Computed values

Formula	Symmetry	Case	Theory	Remark	Result	lab value
CoPt3Ni3	Imm2	-	HISS	-	magnetic moment 0.85 μB/atom	-
CrNa3O4	I-42m	-	GGA-PBEsol	-	near-Fermi-level density of states (DOS, window half-width ≈ 0.2 eV) 0.525 states/eV per atom; spin polarization near E_F 100 %; maximum site-projected spin moment 0.885 μ_B	-
molybdenum diarsenide	C2/m	-1% biaxial strain in the (010) plane	PET-MAD-S 1.6 (machine-learned potential)	-	strain-induced change in total energy 2.541 meV/atom; half-trace of the in-plane stress tensor (compression negative) -2.514 GPa	-
velikite (SnHgCu2S4)	-	-4.5% uniaxial strain along [100]	GGA-PBEsol	-	mean atomic volume 20.8 Å³ per atom	-
calcium dihydride	Fm-3m	-	HSE	-	enthalpy of formation -0.59 eV atom⁻¹	CaH2 (Pnma): formation enthalpy -192.5 kJ/mol (298 K)
SnSeO	P3_1	+1% biaxial strain in the (0001) plane, other dimensions held	r²SCAN	-	orientationally averaged effective hole mass (harmonic average) 1.399 m₀; strain-induced change in total energy 0.436 meV/atom; half-trace of the in-plane stress tensor (compression negative) 0.431 GPa	-
CrMo2W2N5	P3m1	P3m1 order with 9% unlike pairs	r²SCAN	-	lattice constant a 2.841 Å; c-axis length 14.04 Å; mass density 11.54 g cm⁻³; ⟨d_NN⟩ 2.137 Å	-
ludlockite Fe4PbAs10O22	-	+0.5% biaxial strain in the (001) plane	LDA	not the ground state	magnetic moment 0.54 μB/atom	-
Pd6FeMg	P4/mmm	-	GGA-PBEsol	-	elastic modulus C13 150.0 GPa; elastic modulus C33 218.1 GPa; elastic modulus C44 91.10 GPa; maximum site-projected spin moment 3.177 μ_B; spin-orbit-induced magnetic anisotropy energy (positive for an easy axis) 0.000 meV/atom; magneto-crystalline anisotropy energy (MAE) per volume (positive values favour an easy axis) 0.000 MJ/m³	-
Mn2CoIn	F-43m	-	SOGGA	doubtful	mean atomic volume 13.1 Å³ per atom	-
Os4Ni5	I4/mmm	-	GGA-PBEsol	-	bulk modulus B 300 GPa	-
MgTi2O4	Cmcm	-	r²SCAN	doubtful: the average over energy may be far from the value at the Fermi level itself, and can even change the other way	near-Fermi-level density of states (DOS, window half-width ≈ 0.4 eV) 0.427 states/eV per atom	-
CoPbCsH6	Cm	-	HSE	-	computed direct gap E_g,dir 3.171 eV	-
Ta2Hf3C3N2	I4/mmm	-	N12	-	mean atomic volume 11.1 Å³ per atom	-
Zr2Nb4FeAs2	Amm2	-	PBEsol+DMFT	-	largest long-lived d-shell local moment in the paramagnetic state 0.178 μ_B; highest instantaneous on-site magnetic moment of the d electrons 1.763 μ_B; quasiparticle mass enhancement factor m*/m_b 1.134	-
Ga2NiBa	Cmcm	-	HSE	-	mean atomic volume 22.1 Å³ per atom	-